Computed values

| Formula | Space group | Case | Functional | Remark | Result |
|---|---|---|---|---|---|
| (100)-oriented Ca2SnO4 surface | Pbam | film thickness 11.5 Å | r2SCAN | - | ionization potential 5.8 eV |
| TiCuAl | I4mm | Zn substituting for Cu (Zn_Cu), 1 of 9 replaced | optB88-vdW | - | density of states within about 0.4 eV of the Fermi level 0.671 states/eV per atom |
| (010)-oriented YAlN2 surface | Pna21 | film thickness 10.5 Å | r2SCAN+D3(BJ) | - | electron affinity 1.5 eV |
| 312 MAX phase Zr3C2Sn | - | neutral vacancy on the C sublattice (V_C), simulation box of 36 atoms | r2SCAN | - | mean outward shift of the defect site's first shell of neighbours 0.080 Å; largest shift of a host atom 0.091 Å |
| Fr2VOF5 | I4mm | - | r2SCAN | - | energy of formation -3.0 eV per atom |
| Rb2ScInCl6 | R-3 | neutral H interstitial (H_i), pure-element reservoirs, 30-atom supercell | AM05 | doubtful: it includes the strain energy of another functional's geometry | defect formation energy 1.8 eV |
| FeAu4 | - | (101)-cut slab, approximately 8 Å thick, {551} in cubic notation, with mercury replacing the outermost gold | r2SCAN | - | net moment 0.6 μB per atom |
| Ti8N4O | P-4m2 | Cl substituting for N (Cl_N) (site 2 of 3), 1 of 8 replaced | LDA | doubtful: it includes the strain energy of another functional's geometry | substitution energy 4.3 eV |